Computed values

| crystal | symmetry | case | method | remark | result |
|---|---|---|---|---|---|
| α-Al2O3 | - | substitutional Cl on the O site neighboring substitutional Ca on the Al site, charge +1, spin 1/2, about C1 symmetry, nucleus: O with 4 Al at 1.84 to 1.98 Å, 2.76 Å from the atom with the most spin | r2SCAN on HSE06 geometries | in a test radical the isotropic part was over 25% off the all-electron value | ¹⁷O A_iso -5.27 MHz; electron–nuclear dipolar coupling constant T for ¹⁷O (A∥ = A_iso + 2T) -5.39 MHz |
| rock-salt MgO | - | Mg vacancy neighboring substitutional Ti on the Mg site, charge +1, spin 1/2, about Cs symmetry, nucleus: O with 5 Mg at 2.12 to 2.23 Å, with the most spin | DD-PBE0 on HSE06 geometries | HSE06, which gave the structure, may spread the hole too far | ¹⁷O A_iso -52.9 MHz; electron–nuclear dipolar coupling constant T for ¹⁷O (A∥ = A_iso + 2T) -124 MHz; electric quadrupole interaction constant eQV_zz/h of O-17 -15.8 MHz; spin density integrated over the atom's Voronoi cell 0.847 electrons |
| baddeleyite (ZrO2) | - | native O interstitial neighboring substitutional Si on the Zr site, charge -1, spin 1/2, about C1 symmetry, nucleus: O with 4 Zr at 2.15 to 2.26 Å and 1 O at 2.37 Å, 3.95 Å from the atom with the most spin | HSE06 | this charge is never the stable one | ¹⁷O A_iso -5.00 MHz; electron–nuclear dipolar coupling constant T for ¹⁷O (A∥ = A_iso + 2T) -2.66 MHz; electric quadrupole interaction constant eQV_zz/h of O-17 1.28 MHz; quadrupolar asymmetry parameter ηQ 0.33; spin density integrated over the atom's Voronoi cell 0.014 electrons; spin-up minus spin-down s occupation in the atom's PAW sphere 0.001 electrons |
| monoclinic HfO2 | P21/c | Ca on Hf's site next to a vacancy of O, charge +1, spin 1/2, on the O site with 3 Hf at a mean 2.08 Å, about C1 symmetry, nucleus: O with 2 Hf at 1.98 to 2.06 Å and 1 Ca at 2.25 Å, 2.81 Å from the atom with the most spin | HSE06 | this charge is never the stable one | ¹⁷O A_iso -6.21 MHz; electron–nuclear dipolar coupling constant T for ¹⁷O (A∥ = A_iso + 2T) -6.04 MHz; electric quadrupole interaction constant eQV_zz/h of O-17 1.56 MHz; quadrupolar asymmetry parameter ηQ 0.65; spin density integrated over the atom's Voronoi cell 0.033 electrons; spin-up minus spin-down s occupation in the atom's PAW sphere 0.001 electrons |
| alpha-quartz SiO2 | - | interstitial Na atom neighboring substitutional N on the O site, charge +1, spin 1/2, about C1 symmetry, nucleus: O with 2 Si at 1.61 Å, 2.67 Å from the atom with the most spin | PBEsol on HSE06 geometries | - | ¹⁷O A_iso -10.3 MHz; electron–nuclear dipolar coupling constant T for ¹⁷O (A∥ = A_iso + 2T) -6.99 MHz; electric quadrupole interaction constant eQV_zz/h of O-17 -4.85 MHz; spin density integrated over the atom's Voronoi cell 0.041 electrons |
| monoclinic Ga2O3 | - | substitutional Mg on the Ga site neighboring substitutional Al on the Ga site, charge 0, spin 1/2, on the Ga site with 6 O at a mean 2.00 Å and the Ga site with 6 O at a mean 2.00 Å, about C1 symmetry, nucleus: O with 2 Ga at 1.86 Å and 1 Al at 1.88 Å, 2.65 Å from the atom with the most spin | DD-PBE0 on HSE06 geometries | - | ¹⁷O A_iso -9.30 MHz; electron–nuclear dipolar coupling constant T for ¹⁷O (A∥ = A_iso + 2T) -8.33 MHz; electric quadrupole interaction constant eQV_zz/h of O-17 5.91 MHz; spin density integrated over the atom's Voronoi cell 0.045 electrons |
| HfZrO4 | Pc | substitutional Y on the Hf site neighboring substitutional Ti on the Hf site, polar orthorhombic phase, Hf and Zr in alternate (001) planes, charge 0, spin 1/2, about C1 symmetry, nucleus: O with 1 Hf at 2.13 Å, 1 Ti at 2.14 Å, 1 O at 2.26 Å and 1 Zr at 2.27 Å, with the most spin | DD-PBE0 on HSE06 geometries | a lower, rearranged state exists | ¹⁷O A_iso -55.7 MHz; electron–nuclear dipolar coupling constant T for ¹⁷O (A∥ = A_iso + 2T) -93.4 MHz; electric quadrupole interaction constant eQV_zz/h of O-17 -9.08 MHz; spin density integrated over the atom's Voronoi cell 0.596 electrons |
| zincite (ZnO) | - | substitutional Sn on the Zn site neighboring substitutional Mg on the Zn site, charge +1, spin 1/2, about Cs symmetry, nucleus: O with 1 Mg at 2.02 Å, 1 Sn at 2.02 Å and 2 Zn at 2.05 Å, 2.02 Å from the atom with the most spin | DD-PBE0 on HSE06 geometries | probably depends on the cell's size | ¹⁷O A_iso -132 MHz; electron–nuclear dipolar coupling constant T for ¹⁷O (A∥ = A_iso + 2T) -10.5 MHz; electric quadrupole interaction constant eQV_zz/h of O-17 -3.17 MHz; spin density integrated over the atom's Voronoi cell 0.079 electrons |